Computed values

[r2SCAN] BaBi2F12 (P-1): r2SCAN gap without the coupling = 3.44 eV